{"formula": "Pnma Sb2S3(100) on Fd-3m Ge(110)", "xc": "r²SCAN+rVV10 with HSE06 band edges", "valence band offset ΔEv (positive if lower in Ge) [eV]": -1.53, "conduction band offset ΔEc (positive if lower in Ge) [eV]": -0.41}
{"formula": "a-AlYO3/Si insulator-semiconductor interface", "xc": "r2SCAN", "remark": "a learned potential made the glass; this method failed its lab check", "density of the dielectric [g/cm^3]": 4.063, "ion-clamped dielectric constant of the insulator": 3.221}